Simulation summary

## ScNiCoIn in F-43m, #216
GAM results
average DOS within approximately ±0.2 eV of the Fermi level: 0.498 states/eV per atom
Fermi-surface average of vF: 4.063 10⁵ m/s
spin polarization near EF: 14.61 %
Hill shear modulus: 72.87 GPa
E_Hill: 176.7 GPa
stiffness matrix element C11: 171.8 GPa

## PtPdAg4 in Pmmm
vdW-DF3-opt1 results
average DOS within approximately ±0.2 eV of the Fermi level: 0.304 states/eV per atom

## ordered AlP0.5As0.25Sb0.25 in P-42m, #111
DFT (LDA) results
heat of formation: -0.41 eV atom⁻¹

## ordered W2CSi0.5Ge0.5 in P-6m2, #187
DFT-PBEsol results
stiffness matrix element C33: 355.0 GPa
stiffness matrix element C44: 108.5 GPa
Hill-averaged Poisson ratio: 0.355
vL (polycrystal): 5.146 km s⁻¹
isotropic aggregate VS: 2.437 km s⁻¹
elastic Debye temperature θD: 347.9 K

## Cu2ZnZrS2Te2 in Fmm2, #42, under 4 GPa
PET-OMat-S (machine-learned potential) results
remark: without LO-TO splitting
highest phonon wavenumber at q = 0 (without LO–TO splitting): 405 1/cm

## CdGe2Cl6 in C2/m, #12
DFT (LDA) results
hole effective mass (harmonic mean over directions): 1.415 m₀

## In5N4As in Imm2, #44
DFT (r2SCAN) results
heat of formation: -0.04 eV atom⁻¹

## VRu2 in Immm, #71, biaxial ε∥ = +1.6%, (100) plane
rev-vdW-DF2 results
average DOS within approximately ±0.2 eV of the Fermi level: 1.392 states/eV per atom
Fermi-surface average of vF: 3.252 10⁵ m/s